At the r²SCAN level, Se in dilute solid solution in Hf₄AlC₂ [No. 63] shows a heat of solution of Se on C's site of -1.66 eV, a heat of solution of Se on C's site at saturation of 1.13 eV and a change of volume by one atom of Se on C's site of 14.6 Å³.
At the r²SCAN level, a dilute Se solute in V8C7 [P4332] shows a heat of solution of Se on C's site of 3.66 eV, a heat of solution of Se on C's site at saturation of 4.59 eV and a change of volume by one atom of Se on C's site of 11.6 Å³.